[r2SCAN+rVV10] Y,Gd-codoped t-ZrO2 (P42/nmc) with 3.12% Y and 3.12% Gd on the cation sublattice and 1.56% of O sites vacant for charge compensation, stress-free, one quasi-random Zr30YGdO63 cell: effective coordination number of yttrium = 7.6, mean bond length at Y sites = 2.309 angstrom, effective coordination number of zirconium = 6.8, mean bond length at Zr sites = 2.158 angstrom, effective coordination number of gadolinium = 7.8, mean bond length at Gd sites = 2.348 angstrom
[r2SCAN+rVV10] polar Pca2₁ HfO2 containing Y on 12.5% of cation sites together with compensating O-site vacancies on 3.12% of O sites, clamped to the polar phase's (001) plane at -2% biaxial strain, in its own lowest orientation, one quasi-random Hf28Y4O62 cell: effective coordination number of yttrium = 6.8, mean bond length at Y sites = 2.282 angstrom, effective coordination number of hafnium = 6.5, mean bond length at Hf sites = 2.119 angstrom, effective coordination number of oxygen = 3.4, mean bond length at O sites = 2.131 angstrom
[r2SCAN+rVV10] m-HfO2 (space group P21/c) with substitutional Y at 6.25% of cation sites and H at 3.12% of anion sites, stress-free, one quasi-random Hf30Y2O62H2 cell: effective coordination number of yttrium = 6.9, mean bond length at Y sites = 2.237 angstrom, effective coordination number of hafnium = 6.7, mean bond length at Hf sites = 2.124 angstrom, effective coordination number of oxygen = 3.4, mean bond length at O sites = 2.131 angstrom